DFT results

Electrons in BiI3 (space group P-31m) was studied in HSE06+SOC, where its thermopower at 600 K for a doping level of 1e+18 cm⁻³ equals -462 uV/K, its thermopower at 600 K for a doping level of 1e+19 cm⁻³ equals -269 uV/K, its thermopower at 600 K for a doping level of 1e+20 cm⁻³ equals -112 uV/K and its thermopower at 600 K for a doping level of 1e+21 cm⁻³ equals -52 uV/K. Holes in LiCaMgSiN3 (space group C2/m) was studied in r²SCAN+SOC, where its thermopower at 600 K for a doping level of 1e+18 cm⁻³ equals 652 uV/K, its thermopower at 600 K for a doping level of 1e+19 cm⁻³ equals 455 uV/K, its thermopower at 600 K for a doping level of 1e+20 cm⁻³ equals 262 uV/K and its thermopower at 600 K for a doping level of 1e+21 cm⁻³ equals 108 uV/K. Within r²SCAN+SOC, holes in Sr3Hf2TiO9 (space group P-3m1) is found to have a thermopower at 600 K for a doping level of 1e+18 cm⁻³ of 805 uV/K, a thermopower at 600 K for a doping level of 1e+19 cm⁻³ of 607 uV/K, a thermopower at 600 K for a doping level of 1e+20 cm⁻³ of 409 uV/K and a thermopower at 600 K for a doping level of 1e+21 cm⁻³ of 214 uV/K. Electrons in Rb4Mg3H10 (space group Cmce) was studied in HSE06+SOC, where its thermopower at 600 K for a doping level of 1e+18 cm⁻³ equals -595 uV/K, its thermopower at 600 K for a doping level of 1e+19 cm⁻³ equals -398 uV/K, its thermopower at 600 K for a doping level of 1e+20 cm⁻³ equals -217 uV/K and its thermopower at 600 K for a doping level of 1e+21 cm⁻³ equals -70 uV/K. Within r²SCAN+SOC, electron carriers in Nb3SnS6 (space group P6_3/mcm, no. 193) (remark: The undoped crystal's own electrons and holes change the coefficient by 10 μV/K or more up to 10²¹ per cm³ at 300 K, up to 10²¹ at 600 K and up to 10²¹ at 900 K, and the second set's often at heavier doping and lower temperature too. Those values, of which some even have their sign reversed, hang on the overlap, and on giving electrons and holes the same relaxation time. r2SCAN can close a real gap. HSE06 gives these bands no gap) is found to have a thermopower at 600 K for a doping level of 1e+18 cm⁻³ of 28 uV/K, a thermopower at 600 K for a doping level of 1e+19 cm⁻³ of 28 uV/K, a thermopower at 600 K for a doping level of 1e+20 cm⁻³ of 28 uV/K and a thermopower at 600 K for a doping level of 1e+21 cm⁻³ of 34 uV/K. Within HSE06+SOC, electrons in Rb2SrCr2O8 (space group R-3m) is found to have a thermopower at 600 K for a doping level of 1e+18 cm⁻³ of -784 uV/K, a thermopower at 600 K for a doping level of 1e+19 cm⁻³ of -586 uV/K, a thermopower at 600 K for a doping level of 1e+20 cm⁻³ of -387 uV/K and a thermopower at 600 K for a doping level of 1e+21 cm⁻³ of -190 uV/K. Within HSE06, holes in Sm2SCl4 (space group C2/c, no. 15) is found to have a thermopower at 600 K for a doping level of 1e+18 cm⁻³ of 767 uV/K, a thermopower at 600 K for a doping level of 1e+19 cm⁻³ of 569 uV/K, a thermopower at 600 K for a doping level of 1e+20 cm⁻³ of 371 uV/K and a thermopower at 600 K for a doping level of 1e+21 cm⁻³ of 173 uV/K. Holes in CaMg(AsO4)F (space group C2/c) was studied in HSE06+SOC (remark: The holes are so heavy that they may hop rather than move in bands, which the calculation assumes), where its thermopower at 600 K for a doping level of 1e+18 cm⁻³ equals 847 uV/K, its thermopower at 600 K for a doping level of 1e+19 cm⁻³ equals 649 uV/K, its thermopower at 600 K for a doping level of 1e+20 cm⁻³ equals 451 uV/K and its thermopower at 600 K for a doping level of 1e+21 cm⁻³ equals 260 uV/K. Within HSE06+SOC, electron carriers in AlCdSbTe (space group R3m, no. 160) is found to have a thermopower at 600 K for a doping level of 1e+18 cm⁻³ of -334 uV/K, a thermopower at 600 K for a doping level of 1e+19 cm⁻³ of -188 uV/K and a thermopower at 600 K for a doping level of 1e+20 cm⁻³ of -148 uV/K. Within r²SCAN+SOC, electrons in Sr(NO3)2 (space group Pa-3) (remark: The electrons are so heavy that they may hop rather than move in bands, which the calculation assumes) is found to have a thermopower at 600 K for a doping level of 1e+18 cm⁻³ of -852 uV/K, a thermopower at 600 K for a doping level of 1e+19 cm⁻³ of -654 uV/K, a thermopower at 600 K for a doping level of 1e+20 cm⁻³ of -455 uV/K and a thermopower at 600 K for a doping level of 1e+21 cm⁻³ of -254 uV/K. Holes in Sc2O2Te (space group I4/mmm, no. 139) was studied in r²SCAN+SOC (remark: The undoped crystal's own electrons and holes change the coefficient by 10 μV/K or more up to 10¹⁹ per cm³ at 600 K and up to 10²⁰ at 900 K, and the second set's often at heavier doping and lower temperature too. Those values hang on the gap, and on giving electrons and holes the same relaxation time. r2SCAN usually makes a gap too narrow. HSE06 gives these bands a gap of 0.55 eV), where its thermopower at 600 K for a doping level of 1e+18 cm⁻³ equals 281 uV/K, its thermopower at 600 K for a doping level of 1e+19 cm⁻³ equals 347 uV/K, its thermopower at 600 K for a doping level of 1e+20 cm⁻³ equals 273 uV/K and its thermopower at 600 K for a doping level of 1e+21 cm⁻³ equals 91 uV/K. Within r²SCAN+SOC, electron carriers in elpasolite-type N2H8NaAlF6 is found to have a thermopower at 600 K for a doping level of 1e+18 cm⁻³ of -503 uV/K, a thermopower at 600 K for a doping level of 1e+19 cm⁻³ of -307 uV/K and a thermopower at 600 K for a doping level of 1e+20 cm⁻³ of -130 uV/K. Holes in ZnLi2GeO4 (space group Pmn2_1, no. 31) was studied in HSE06+SOC, where its thermopower at 600 K for a doping level of 1e+18 cm⁻³ equals 821 uV/K, its thermopower at 600 K for a doping level of 1e+19 cm⁻³ equals 623 uV/K, its thermopower at 600 K for a doping level of 1e+20 cm⁻³ equals 425 uV/K and its thermopower at 600 K for a doping level of 1e+21 cm⁻³ equals 234 uV/K. Within r²SCAN+SOC, electron carriers in HfZnN2 (space group I-42d, no. 122) is found to have a thermopower at 600 K for a doping level of 1e+18 cm⁻³ of -528 uV/K, a thermopower at 600 K for a doping level of 1e+19 cm⁻³ of -331 uV/K, a thermopower at 600 K for a doping level of 1e+20 cm⁻³ of -151 uV/K and a thermopower at 600 K for a doping level of 1e+21 cm⁻³ of -55 uV/K. Electrons in Bi2GeSe4 (space group R3m) was studied in r²SCAN+SOC (remark: The undoped crystal's own electrons and holes change the coefficient by 10 μV/K or more up to 10¹⁹ per cm³ at 300 K, up to 10²⁰ at 600 K and up to 10²⁰ at 900 K, and the second set's often at heavier doping and lower temperature too. Those values, of which some even have their sign reversed, hang on the overlap, and on giving electrons and holes the same relaxation time. r2SCAN can close a real gap. HSE06 gives these bands a gap of 0.03 eV), where its thermopower at 600 K for a doping level of 1e+18 cm⁻³ equals 21 uV/K, its thermopower at 600 K for a doping level of 1e+19 cm⁻³ equals 8 uV/K, its thermopower at 600 K for a doping level of 1e+20 cm⁻³ equals -79 uV/K and its thermopower at 600 K for a doping level of 1e+21 cm⁻³ equals -74 uV/K. Electrons in Bi2MgO6 (space group P42/mnm) was studied in r²SCAN+SOC (remark: The undoped crystal's own electrons and holes change the coefficient by 10 μV/K or more up to 10¹⁸ per cm³ at 300 K, up to 10¹⁹ at 600 K and up to 10¹⁹ at 900 K, and the second set's often at heavier doping and lower temperature too. Those values hang on the gap, and on giving electrons and holes the same relaxation time. r2SCAN usually makes a gap too narrow. HSE06 gives these bands a gap of 1.09 eV), where its thermopower at 600 K for a doping level of 1e+18 cm⁻³ equals -148 uV/K, its thermopower at 600 K for a doping level of 1e+19 cm⁻³ equals -151 uV/K and its thermopower at 600 K for a doping level of 1e+20 cm⁻³ equals -62 uV/K.